Calculated properties

Crystal & Space group & System & Method & Volume [Å³ per atom] \\
\hline
BiAgO$_{2}$ & Pmc2$_{1}$ & biaxial ε$_{∥}$ = +1%, (001) plane & PBE & 16.9 \\